Within r2SCAN+U, tetragonal MoCuF4 (I4_1md, #109) is found to have a net magnetic moment μ of 0.00 μ_B/atom.
monoclinic CrKP2Se7 (C2, #5) was studied in r2SCAN, where its crystallographic density Dx equals 3.76 g/cm^3 and its crystal binding energy relative to isolated atoms equals 3.15 eV per atom.
Within r2SCAN, orthorhombic FeNbScB2 (Cmmm, #65) is found to have a maximum atomic magnetic moment μ_max of 1.42 μB, a μ0M of 0.00 T, a magnitude of the spin polarization at the Fermi level of 0.0 % and an E(lowest non-FM order) − E(FM) of -57 meV per magnetic atom.
Within r2SCAN+rVV10, monoclinic Tl5RbS3 (Cm, #8) is found to have a crystallographic density Dx of 7.28 g/cm^3 and a crystal binding energy relative to isolated atoms of 2.99 eV per atom.
hexagonal Be3NiTc2 (P6_3/mmc, #194) was studied in r2SCAN, where its bulk modulus B equals 242 GPa.
monoclinic LiB12C2 (Pm, #6) was studied in r2SCAN, where its net magnetic moment μ equals 0.00 μ_B/atom.
Within r2SCAN, trigonal Al2Be3Si5C8 (P3m1, #156) is found to have a volume of 9.6 Å³ per atom.
Within r2SCAN+rVV10, CNCl (Pmmn) is found to have a net magnetic moment μ of 0.00 μ_B/atom.